First-principles data

hexagonal Be3SrO4 [P-62c, No. 190] (substrate: sapphire(0001)) was studied in r2SCAN, where its misfit strain for the best simple match to sapphire(0001) equals 3.8 %, its ε_misfit (best symmetry-preserving match on α-Al₂O₃(0001)) equals 3.8 %, its epitaxial strain on sapphire(0001) (best simple lattice match that preserves symmetry) equals 3.8 % and its minimal coincident interface area (MCIA) with sapphire(0001) within 2% strain equals 235 Å².